## a-InGaZnO₄ cooled at a rate of 270 × 10¹² K/s, O atom (bonded to 3 In and 1 Zn; to 4 In and 1 Zn without the defect; 3.42 Å from the defect) at interstitial H (charge -1; as a hydroxyl; nearest metals Zn at 2.4 Å, Zn at 2.5 Å, In at 2.7 Å, In at 2.8 Å and Ga at 3.2 Å)
DFT-r2SCAN results
remark: not checked against measurements; a learned potential made the glass; metals trap two of the electrons, and in HSE06 such forms are almost never as stable as charge +1; without the cell's charged background, about 0.2 eV higher per unit of positive charge; with the core hole its sign may differ
O 1s binding energy shift in the initial-state approximation, relative to the O mean in the pristine film: -0.01 eV
change in the atom's initial-state O 1s binding energy on introducing the defect: -0.21 eV

## amorphous indium zinc oxide with an atomic In:Zn ratio of 1:3, O atom (bonded to 4 Zn; 2.70 Å from the defect) at interstitial H (charge -1; as H on metal; nearest metals Zn at 1.7 Å, Zn at 1.7 Å, Zn at 2.9 Å, In at 2.9 Å and Zn at 3.1 Å)
DFT-r2SCAN results
remark: not checked against measurements; a learned potential made the glass; usually not the lowest form at this charge; without the cell's charged background, about 0.2 eV higher per unit of positive charge; with the core hole its sign may differ
O 1s binding energy shift in the initial-state approximation, relative to the O mean in the pristine film: 0.10 eV
change in the atom's initial-state O 1s binding energy on introducing the defect: -0.12 eV

## amorphous indium zinc oxide with an atomic In:Zn ratio of 5:1, O atom (bonded to 3 In; 2.97 Å from the defect) at interstitial H (charge -1; as H on metal; nearest metals In at 1.9 Å, In at 2.0 Å, In at 2.7 Å, In at 2.9 Å and In at 3.4 Å)
DFT-r2SCAN results
remark: not checked against measurements; a learned potential made the glass; usually not the lowest form at this charge; includes a lasting rearrangement of the glass; without the cell's charged background, about 0.2 eV higher per unit of positive charge; with the core hole its sign may differ
O 1s binding energy shift in the initial-state approximation, relative to the O mean in the pristine film: -0.64 eV
change in the atom's initial-state O 1s binding energy on introducing the defect: -0.29 eV

## amorphous In-Ga-Zn oxide (In:Ga:Zn = 2:1:3), O atom (bonded to 2 In and 2 Zn; 3.97 Å from the defect) at an O vacancy (charge 0; the missing O was bonded to 1 In and 2 Zn; nearest metals In at 1.2 Å, Zn at 2.3 Å, Zn at 2.4 Å, In at 3.0 Å and Zn at 3.1 Å)
DFT-r2SCAN results
remark: not checked against measurements; a learned potential made the glass; includes a lasting rearrangement of the glass; with the core hole its sign may differ
O 1s binding energy shift in the initial-state approximation, relative to the O mean in the pristine film: 0.23 eV
change in the atom's initial-state O 1s binding energy on introducing the defect: -0.35 eV

## amorphous In-Ga-Zn-O (In:Ga:Zn = 4:1:1), O atom (neighbours Zn at 1.97 Å (which has 4 O), Zn at 2.08 Å (5 O), In at 2.12 Å (5 O), In at 2.21 Å (6 O)), defect-free, quenched sample 4
DFT-r2SCAN results
remark: not checked against measurements; a learned potential made the glass
O 1s binding energy shift in the initial-state approximation, relative to the O mean in the pristine film: -0.17 eV

## amorphous In-Ga-Zn-O (In:Ga:Zn = 2:1:1), O atom (bonded to 2 In and 1 Ga; 2.53 Å from the defect) at an O vacancy holding one H (charge -1; as H on metal; the missing O was bonded to 1 In and 2 Ga; nearest metals Ga at 1.8 Å, In at 2.1 Å, Ga at 2.7 Å, In at 3.2 Å and Zn at 3.3 Å)
DFT-r2SCAN results
remark: not checked against measurements; a learned potential made the glass; it may ionize in a larger cell; metals trap two of the electrons, and in HSE06 such forms are almost never as stable as charge +1; includes a lasting rearrangement of the glass; without the cell's charged background, about 0.2 eV higher per unit of positive charge; with the core hole its sign may differ
O 1s binding energy shift in the initial-state approximation, relative to the O mean in the pristine film: 0.08 eV
change in the atom's initial-state O 1s binding energy on introducing the defect: 0.17 eV

## amorphous gallium zinc oxide with an atomic Ga:Zn ratio of 1:2, O atom (bonded to 4 Zn; 3.62 Å from the defect) at interstitial H (charge -1; as H on metal; nearest metals Zn at 1.6 Å, Zn at 1.7 Å, Zn at 2.9 Å, Ga at 3.0 Å and Zn at 3.2 Å)
DFT-r2SCAN results
remark: not checked against measurements; a learned potential made the glass; usually not the lowest form at this charge; without the cell's charged background, about 0.2 eV higher per unit of positive charge; with the core hole its sign may differ
O 1s binding energy shift in the initial-state approximation, relative to the O mean in the pristine film: 0.17 eV
change in the atom's initial-state O 1s binding energy on introducing the defect: -0.04 eV

## amorphous In-Ga-Zn oxide (In:Ga:Zn = 5:1:3), O atom (bonded to 3 In and 1 Zn; 2.70 Å from the defect) at interstitial H (charge -1; as H on metal; nearest metals Zn at 1.7 Å, Zn at 1.8 Å, Zn at 1.9 Å, In at 3.3 Å and In at 3.3 Å)
DFT-r2SCAN results
remark: not checked against measurements; a learned potential made the glass; usually not the lowest form at this charge; without the cell's charged background, about 0.2 eV higher per unit of positive charge; with the core hole its sign may differ
O 1s binding energy shift in the initial-state approximation, relative to the O mean in the pristine film: -0.41 eV
change in the atom's initial-state O 1s binding energy on introducing the defect: -0.20 eV

## amorphous In-Ga-Zn oxide (In:Ga:Zn = 2:3:1), O atom (neighbours Ga at 1.88 Å (which has 5 O), Ga at 1.89 Å (4 O), Zn at 2.10 Å (4 O), Zn at 2.12 Å (6 O)), defect-free, quenched sample 1
DFT-r2SCAN results
remark: not checked against measurements; a learned potential made the glass
O 1s binding energy shift in the initial-state approximation, relative to the O mean in the pristine film: -0.12 eV

## am-In₂O₃, O atom (bonded to 3 In; 2.96 Å from the defect) at an O vacancy holding one H (charge +1; as H on metal; the missing O was bonded to 4 In; nearest metals In at 2.2 Å, In at 2.2 Å, In at 2.4 Å, In at 2.6 Å and In at 3.6 Å)
DFT-r2SCAN results
remark: not checked against measurements; a learned potential made the glass; includes a lasting rearrangement of the glass; without the cell's charged background, about 0.2 eV higher per unit of positive charge; with the core hole its sign may differ
O 1s binding energy shift in the initial-state approximation, relative to the O mean in the pristine film: -0.15 eV
change in the atom's initial-state O 1s binding energy on introducing the defect: -0.12 eV

## amorphous In-Ga-Zn-O (In:Ga:Zn = 10:1:1), O atom (bonded to 4 In; 3.29 Å from the defect) at an O vacancy holding one H (charge -1; as H on metal; the missing O was bonded to 3 In and 1 Zn; nearest metals In at 1.7 Å, In at 2.0 Å, In at 2.3 Å, In at 3.5 Å and In at 3.9 Å)
DFT-r2SCAN results
remark: not checked against measurements; a learned potential made the glass; it may ionize in a larger cell; metals trap two of the electrons, and in HSE06 such forms are almost never as stable as charge +1; without the cell's charged background, about 0.2 eV higher per unit of positive charge; with the core hole its sign may differ
O 1s binding energy shift in the initial-state approximation, relative to the O mean in the pristine film: -0.12 eV
change in the atom's initial-state O 1s binding energy on introducing the defect: -0.10 eV

## amorphous indium gallium oxide with an atomic In:Ga ratio of 3:1, O atom (bonded to 4 In; 2.14 Å from the defect) at interstitial H (charge -1; as H on metal; nearest metals Ga at 1.5 Å, In at 2.3 Å, In at 2.5 Å, In at 3.3 Å and Ga at 3.4 Å)
DFT-r2SCAN results
remark: not checked against measurements; a learned potential made the glass; usually not the lowest form at this charge; includes a lasting rearrangement of the glass; without the cell's charged background, about 0.2 eV higher per unit of positive charge; with the core hole its sign may differ
O 1s binding energy shift in the initial-state approximation, relative to the O mean in the pristine film: -0.01 eV
change in the atom's initial-state O 1s binding energy on introducing the defect: 0.01 eV

## amorphous In-Ga-Zn-O (In:Ga:Zn = 3:2:1), O atom (bonded to 2 In, 1 Ga and 1 Zn; 3.72 Å from the defect) at interstitial H (charge +1; as a hydroxyl; nearest metals In at 2.5 Å, In at 2.7 Å, In at 2.7 Å, In at 2.9 Å and Ga at 2.9 Å)
DFT-r2SCAN results
remark: not checked against measurements; a learned potential made the glass; without the cell's charged background, about 0.2 eV higher per unit of positive charge; with the core hole its sign may differ
O 1s binding energy shift in the initial-state approximation, relative to the O mean in the pristine film: 0.47 eV
change in the atom's initial-state O 1s binding energy on introducing the defect: 0.09 eV

## amorphous In-Ga-Zn-O (In:Ga:Zn = 4:2:3), O atom (bonded to 3 In; to 4 In without the defect; 1.98 Å from the defect) at an O vacancy holding two H (charge +2; as one H on metal and a hydroxyl; the missing O was bonded to 3 In and 1 Zn; nearest metals In at 2.0 Å, Zn at 2.1 Å, In at 2.3 Å, In at 2.7 Å and Ga at 3.1 Å)
DFT-r2SCAN results
remark: not checked against measurements; a learned potential made the glass; without the cell's charged background, about 0.2 eV higher per unit of positive charge; with the core hole its sign may differ
O 1s binding energy shift in the initial-state approximation, relative to the O mean in the pristine film: 0.37 eV
change in the atom's initial-state O 1s binding energy on introducing the defect: 0.25 eV

## amorphous In-Ga-Zn-O (In:Ga:Zn = 1:1:4), O atom (bonded to 4 Zn; to 1 In and 3 Zn without the defect; 3.55 Å from the defect) at an O vacancy holding one H (charge +1; as H on metal; the missing O was bonded to 4 Zn; nearest metals Zn at 2.0 Å, Zn at 2.0 Å, Zn at 2.0 Å, Zn at 3.0 Å and Zn at 3.4 Å)
DFT-r2SCAN results
remark: not checked against measurements; a learned potential made the glass; without the cell's charged background, about 0.2 eV higher per unit of positive charge; with the core hole its sign may differ
O 1s binding energy shift in the initial-state approximation, relative to the O mean in the pristine film: -0.20 eV
change in the atom's initial-state O 1s binding energy on introducing the defect: -0.16 eV

## amorphous In-Ga-Zn-O (In:Ga:Zn = 5:1:6), O atom (bonded to 1 In and 3 Zn; 3.00 Å from the defect) at an O vacancy holding one H (charge -1; as H on metal; the missing O was bonded to 1 In, 1 Ga and 1 Zn; nearest metals Ga at 1.8 Å, Zn at 2.1 Å, In at 2.7 Å, In at 3.0 Å and Zn at 3.0 Å)
DFT-r2SCAN results
remark: not checked against measurements; a learned potential made the glass; it may ionize in a larger cell; metals trap two of the electrons, and in HSE06 such forms are almost never as stable as charge +1; includes a lasting rearrangement of the glass; without the cell's charged background, about 0.2 eV higher per unit of positive charge; with the core hole its sign may differ
O 1s binding energy shift in the initial-state approximation, relative to the O mean in the pristine film: 0.21 eV
change in the atom's initial-state O 1s binding energy on introducing the defect: 0.14 eV

## amorphous indium gallium oxide with an atomic In:Ga ratio of 1:1, O atom (bonded to 1 In and 2 Ga; 2.68 Å from the defect) at an O vacancy holding two H (charge 0; as two H on metals; the missing O was bonded to 1 In and 2 Ga; nearest metals Ga at 1.9 Å, Ga at 2.0 Å, In at 2.2 Å, In at 3.5 Å and Ga at 3.7 Å)
DFT-r2SCAN results
remark: not checked against measurements; a learned potential made the glass; with the core hole its sign may differ
O 1s binding energy shift in the initial-state approximation, relative to the O mean in the pristine film: 0.11 eV
change in the atom's initial-state O 1s binding energy on introducing the defect: 0.16 eV

## amorphous In-Ga-Zn oxide (In:Ga:Zn = 1:3:6), O atom (bonded to 1 In and 3 Zn; 3.94 Å from the defect) at interstitial H (charge +1; as a hydroxyl; nearest metals Zn at 2.4 Å, Zn at 2.5 Å, Zn at 2.5 Å, Zn at 2.6 Å and Ga at 2.8 Å)
DFT-r2SCAN results
remark: not checked against measurements; a learned potential made the glass; without the cell's charged background, about 0.2 eV higher per unit of positive charge; with the core hole its sign may differ
O 1s binding energy shift in the initial-state approximation, relative to the O mean in the pristine film: 0.39 eV
change in the atom's initial-state O 1s binding energy on introducing the defect: 0.15 eV

## amorphous In-Ga-Zn-O (In:Ga:Zn = 1:3:2), O atom (bonded to 2 Ga and 1 Zn; 3.35 Å from the defect) at an O vacancy holding two H (charge +2; as one H on metal and a hydroxyl; the missing O was bonded to 1 Ga and 3 Zn; nearest metals Ga at 1.7 Å, Zn at 2.1 Å, Zn at 2.2 Å, Zn at 2.7 Å and Ga at 3.0 Å)
DFT-r2SCAN results
remark: not checked against measurements; a learned potential made the glass; includes a lasting rearrangement of the glass; without the cell's charged background, about 0.2 eV higher per unit of positive charge; with the core hole its sign may differ
O 1s binding energy shift in the initial-state approximation, relative to the O mean in the pristine film: -0.27 eV
change in the atom's initial-state O 1s binding energy on introducing the defect: -0.06 eV

## amorphous In-Ga-Zn-O (In:Ga:Zn = 2:2:1), O atom (bonded to 2 In and 1 Ga; 2.75 Å from the defect) at interstitial H (charge -1; as a hydroxyl; nearest metals Ga at 2.4 Å, In at 2.6 Å, In at 2.7 Å, In at 3.2 Å and In at 3.2 Å)
DFT-r2SCAN results
remark: not checked against measurements; a learned potential made the glass; metals trap two of the electrons, and in HSE06 such forms are almost never as stable as charge +1; includes a lasting rearrangement of the glass; without the cell's charged background, about 0.2 eV higher per unit of positive charge; with the core hole its sign may differ
O 1s binding energy shift in the initial-state approximation, relative to the O mean in the pristine film: 0.26 eV
change in the atom's initial-state O 1s binding energy on introducing the defect: 0.06 eV

## amorphous gallium zinc oxide with an atomic Ga:Zn ratio of 1:1, O atom (bonded to 3 Ga; 2.78 Å from the defect) at interstitial H (charge -1; as a hydroxyl; nearest metals Ga at 2.5 Å, Ga at 2.5 Å, Zn at 2.5 Å, Zn at 2.6 Å and Zn at 2.8 Å)
DFT-r2SCAN results
remark: not checked against measurements; a learned potential made the glass; metals trap two of the electrons, and in HSE06 such forms are almost never as stable as charge +1; without the cell's charged background, about 0.2 eV higher per unit of positive charge; with the core hole its sign may differ
O 1s binding energy shift in the initial-state approximation, relative to the O mean in the pristine film: 0.19 eV
change in the atom's initial-state O 1s binding energy on introducing the defect: -0.06 eV

## amorphous gallium zinc oxide with an atomic Ga:Zn ratio of 5:1, O atom (bonded to 3 Ga and 1 Zn; to 2 Ga and 1 Zn without the defect; 2.50 Å from the defect) at interstitial H (charge -1; as H on metal; nearest metals Ga at 1.7 Å, Ga at 2.0 Å, Ga at 2.5 Å, Zn at 2.9 Å and Ga at 3.1 Å)
DFT-r2SCAN results
remark: not checked against measurements; a learned potential made the glass; usually not the lowest form at this charge; without the cell's charged background, about 0.2 eV higher per unit of positive charge; with the core hole its sign may differ
O 1s binding energy shift in the initial-state approximation, relative to the O mean in the pristine film: -0.30 eV
change in the atom's initial-state O 1s binding energy on introducing the defect: -0.43 eV

## amorphous indium gallium oxide with an atomic In:Ga ratio of 1:2, O atom (bonded to 2 In and 2 Ga; 2.76 Å from the defect) at interstitial H (charge -1; as H on metal; nearest metals In at 1.9 Å, In at 1.9 Å, Ga at 2.7 Å, Ga at 2.8 Å and Ga at 3.3 Å)
DFT-r2SCAN results
remark: not checked against measurements; a learned potential made the glass; usually not the lowest form at this charge; without the cell's charged background, about 0.2 eV higher per unit of positive charge; with the core hole its sign may differ
O 1s binding energy shift in the initial-state approximation, relative to the O mean in the pristine film: 0.00 eV
change in the atom's initial-state O 1s binding energy on introducing the defect: -0.14 eV

## amorphous In-Zn oxide (In:Zn = 1:1), O atom (bonded to 3 In and 1 Zn; 3.91 Å from the defect) at interstitial H (charge -1; as a hydroxyl; nearest metals In at 2.6 Å, In at 2.7 Å, In at 2.7 Å, Zn at 2.9 Å and Zn at 3.1 Å)
DFT-r2SCAN results
remark: not checked against measurements; a learned potential made the glass; metals trap two of the electrons, and in HSE06 such forms are almost never as stable as charge +1; includes a lasting rearrangement of the glass; without the cell's charged background, about 0.2 eV higher per unit of positive charge; with the core hole its sign may differ
O 1s binding energy shift in the initial-state approximation, relative to the O mean in the pristine film: -0.05 eV
change in the atom's initial-state O 1s binding energy on introducing the defect: -0.15 eV